DFT results

beta-FeB (Pnma) by DFT (r2SCAN) → formation energy per atom -0.25 eV/atom; vs measured: formation enthalpy -71.1 kJ/mol (298 K)
MgPd₂In (Fm3̄m) by DFT (r2SCAN) → theoretical density 8.82 g/cm^3, E_compound − E_competing phases -15 meV per atom, cohesive energy Ec 3.78 eV/atom, total DOS at the Fermi energy 0.35 per eV per atom
MgBe₂Te₃ (Cc) by DFT (r2SCAN) → calculated Eg 2.47 eV
Hf₂Ni₂Rh₄B (I4/mmm), (110) surface plane by DFT (r2SCAN) → surface energy γ 2.56 J/m^2